Computed values

Calculations on Ba2Pd5Sb (space group #107) with r²SCAN yield a computed band gap with spin-orbit coupling of 0.00 eV. With r²SCAN, we obtain for Y2Pt5Cu2Zn (space group #127) a computed band gap with spin-orbit coupling of 0.00 eV.